Calculated properties

Q: What does LAK on r2SCAN geometries give for an O atom (bonded to 2 In and 2 Zn; 3.50 Å from the defect) at an O vacancy (charge 0; the missing O was bonded to 2 In and 1 Zn; nearest metals In at 1.7 Å, Zn at 2.0 Å, In at 2.2 Å, In at 3.1 Å and Zn at 3.8 Å) in amorphous InZnO_x (In/Zn = 1/1) (remark: such values missed their lab check; a learned potential made the glass; the sign means little, as η is near 1)?
A: The quadrupole coupling C_Q of ¹⁷O is 1.54 MHz.